According to r2SCAN, Ca2MgSiF2 (P63/mmc) has a volume of 19.2 Å³/atom.

At the optB86b-vdW level, Cs2Au6Br (P-3) shows a volume of 30.3 Å³/atom.

According to r²SCANh, InGa2N3 (Cmc21) has a volume of 12.5 Å³/atom.

According to r²SCAN+rVV10, Ba7 Bi8 O24 (R32) has a volume of 16.4 Å³/atom.